Computed values

MoSeTe in P63mc, hexagonal, atomically thin sheet, 2L by DFT-LDA (remark: doubtful) -> electron affinity (EA) 3.73 eV
(11-20) AlGa2P2Sb surface in P3m1, trigonal, film thickness 8.1 Å by HSE03 -> VBM depth below vacuum 5.32 eV
Hf4CN3 in Pm-3m, cubic by rev-vdW-DF2 -> mean density of states in a window of roughly ±0.4 eV centred on EF 0.275 states/eV per atom
ordered Cd0.6Hg0.2Mg0.1Zn0.1Te in Pm, monoclinic by GGA-PBE -> mean atomic volume 35.5 Å³ per atom
Sc3InGa2N6 in Cm, Hg substituting for In, 1 in 4 by DFT-LDA (remark: doubtful: it includes the strain energy of another functional's geometry) -> substitutional energy 3.08 eV
(11-20) YCuOS surface in R3m, rhombohedral, film thickness 7.6 Å by GGA-PBEsol -> surface energy 1.00 J/m²
HfLi2O3 in C2/m, monoclinic, niobium substitutional on hafnium, Nb doping level: 25% by vdW-DF (remark: doubtful) -> net magnetic moment of the simulation cell (spin only) 1 μ_B, maximum site-projected spin moment 0.711 μ_B
BiY4SbS3 in P-6m2, hexagonal by revPBE (remark: doubtful: it includes the strain energy of another functional's geometry) -> mixing energy relative to Y4Sb2S3 and Y4Bi2S3 in the P-6m2 structure 1.166 meV per atom